compound	space group	case	functional	remark	net magnetic moment μ [μ_B/atom]	lab value
CdMnSe₂	Cm, No. 8	+1.6% biaxial strain parallel to (001), zero out-of-plane strain	PBE0	-	0.00	-
MnS	R-3m	-	r2SCAN+rVV10	-	0.00	-
Co₂NiCu	P2₁/m, No. 11	uniaxial strain ε = -1.5% along [100]	r²SCAN	-	1.08	-
Mn₂₃C₆	Fm3̄m, No. 225	at p = 1.5 GPa	BEEF-vdW	doubtful: the cells may be in different spin or electronic states, so their differences needn't come from the stated change	0.43	-
Fe₂NiZnP	P4/mmm, No. 123	-	SOGGA	not the ground state	0.78	-
Ca₃Cr₂O₇	I4/mmm, No. 139	-	r²SCAN	not the ground state	0.33	-
Co3CuAl2	P3m1	at 4.5 GPa	optB86b-vdW	doubtful	0.26	-
ZnNi₃	I4/mmm, No. 139	cell parameters taken from NbNi₃	r²SCAN	-	0.42	-
FeGa4Al	I4/mcm	+3% uniaxial strain along [110], other dimensions held	GGA-PBEsol	-	0.11	-
MnIr₃	Cmcm, No. 63	-	HSE06	-	0.00	-
hexagonal Mn₅Ge₃	P6₃/mcm, No. 193	-	GGA-PBEsol	-	1.54	saturation moment per atom = 1.56 μB (Mn5Si3 type)
CaCoNiSi₂	I4̄, No. 82	-	GGA-PBEsol	-	0.02	-